{"compound": "orthorhombic FeHgSn2", "space_group": "Aea2", "method": "DFT (r2SCAN)", "largest atomic magnetic moment [Bohr magnetons]": 2.68, "volume magnetization μ0M [T]": 0.00, "absolute value of the spin polarization at EF [%]": 0.00, "magnetic energy difference ΔE = E_other − EFM (lowest-energy other order) [meV per magnetic atom]": -17}